Task: estimate the GGA-PBEsol result for Mg2 Sb2 Sr1 (space group I4/mmm) (at the lattice parameters of SrMg2Bi2).
Answer: onset of strong absorption (10 per μm) 1.521 eV, reflectance at 589 nm 47.49 %, refractive index at 589 nm 4.626, extinction coefficient at 589 nm 1.894, refractive index at 193 nm 0.585 and extinction coefficient at 193 nm 1.965

Q: What does HSE06 hybrid DFT give for ScRbO2 (space group R-3m)?
A: The onset of strong absorption (10 per μm) is 5.837 eV, the reflectance at 589 nm is 9.223 %, the refractive index at 589 nm is 1.872, the extinction coefficient at 589 nm is 0.000, the refractive index at 193 nm is 2.369 and the extinction coefficient at 193 nm is 0.290.

Task: estimate the r2SCAN+rVV10 result for O5 Sc2 Sr3 Te1 (space group P4/mmm).
Answer: onset of strong absorption (10 per μm) 4.122 eV, reflectance at 589 nm 15.50 %, refractive index at 589 nm 2.298, extinction coefficient at 589 nm 0.000, refractive index at 193 nm 2.411 and extinction coefficient at 193 nm 1.494

Task: estimate the mBJ result for Mg2AlNbO6 (space group Fm-3m).
Answer: onset of strong absorption (10 per μm) 4.983 eV, reflectance at 589 nm 11.09 %, refractive index at 589 nm 1.998, extinction coefficient at 589 nm 0.000, refractive index at 193 nm 1.371 and extinction coefficient at 193 nm 0.991

Task: estimate the mBJ result for Mg5HgO6 (space group P-6m2).
Answer: onset of strong absorption (10 per μm) 6.191 eV, reflectance at 589 nm 5.638 %, refractive index at 589 nm 1.611, extinction coefficient at 589 nm 0.107, refractive index at 193 nm 1.804 and extinction coefficient at 193 nm 0.208

Q: What does GGA-PBEsol give for Bi1 Cd1 I1 O2 (space group I4mm)?
A: The onset of strong absorption (10 per μm) is 2.772 eV, the reflectance at 589 nm is 27.24 %, the refractive index at 589 nm is 3.153, the extinction coefficient at 589 nm is 0.293, the refractive index at 193 nm is 1.392 and the extinction coefficient at 193 nm is 1.769.

Task: estimate the r2SCAN meta-GGA result for Ag1 F2 Na1 (space group P6_3/mmc).
Answer: onset of strong absorption (10 per μm) 4.684 eV, reflectance at 589 nm 6.213 %, refractive index at 589 nm 1.664, extinction coefficient at 589 nm 0.000, refractive index at 193 nm 1.651 and extinction coefficient at 193 nm 0.508

Task: estimate the DD-PBE0 result for Li1 O1 Rb1 (space group F-43m).
Answer: onset of strong absorption (10 per μm) 4.800 eV, reflectance at 589 nm 7.197 %, refractive index at 589 nm 1.733, extinction coefficient at 589 nm 0.000, refractive index at 193 nm 2.045 and extinction coefficient at 193 nm 0.912

Q: What does EV93 give for 3R-YCuO2?
A: The onset of strong absorption (10 per μm) is 3.025 eV, the reflectance at 589 nm is 16.63 %, the refractive index at 589 nm is 2.377, the extinction coefficient at 589 nm is 0.000, the refractive index at 193 nm is 1.707 and the extinction coefficient at 193 nm is 0.808.

Q: What does GGA-PBEsol give for Cu1 O2 Sc1 (space group C2/m) (remark: doubtful: it relaxed to a cell whose proportions differ from the given one's by over 8%)?
A: The onset of strong absorption (10 per μm) is 2.387 eV, the reflectance at 589 nm is 25.00 %, the refractive index at 589 nm is 3.000, the extinction coefficient at 589 nm is 0.033, the refractive index at 193 nm is 2.264 and the extinction coefficient at 193 nm is 0.983.

Task: estimate the r2SCAN meta-GGA result for Al1 Au1 Ba2 O4 (space group P4/mmm).
Answer: onset of strong absorption (10 per μm) 3.218 eV, reflectance at 589 nm 16.43 %, refractive index at 589 nm 2.363, extinction coefficient at 589 nm 0.000, refractive index at 193 nm 2.118 and extinction coefficient at 193 nm 0.704

Task: estimate the rMGGAC result for lead bismuth oxyiodide (PbBiO2I) (space group I4mm).
Answer: onset of strong absorption (10 per μm) 3.246 eV, reflectance at 589 nm 20.30 %, refractive index at 589 nm 2.640, extinction coefficient at 589 nm 0.000, refractive index at 193 nm 2.047 and extinction coefficient at 193 nm 2.030